DFT results

At the r2SCAN on HSE06 geometries level, Zn_Ga–F_N in wurtzite gallium(III) nitride (P63mc) (charge 0, spin 1/2, about C1 symmetry, nucleus: Ga with 3 N at 1.95 to 1.96 Å, with the most spin) (remark: this charge is never the stable one) shows a ⁶⁹Ga nuclear quadrupole coupling eQV_zz/h of 24.6 MHz and a Voronoi atomic spin population ρ of 0.377 electrons.